According to DD-r2SCANH, C5H8Cl8V2O5 (P21/c) has a computed minimum direct energy gap of 2.974 eV.
According to PBE0-1/3, Ag2SnSe2Te (Cmc21) (at 1 GPa) has a computed minimum direct energy gap of 2.129 eV.
According to DFT (r2SCAN), wurtzite-stannite Cu2HgSiS4 has a computed minimum direct energy gap of 0.737 eV.
At the r2SCAN+D3(BJ) level, C4H3BrN2 (P21/c) (under 2 GPa pressure) shows a computed minimum direct energy gap of 3.454 eV.